Calculated properties

Calculations on Sn on Ge's site next to interstitial F in diamond-cubic Ge (Fd-3m) (at the measured lattice, charge +1) with r2SCAN meta-GGA (remark: such values missed their lab check; one k-point can split like atoms by about 0.3 eV) yield an initial-state Ge 2p binding-energy shift from the perfect crystal (one atom 4.6 Å from the defect's centre) of 0.25 eV and an initial-state Ge 2p binding-energy shift from the perfect crystal (one atom 4.8 Å from the defect's centre) of 0.25 eV.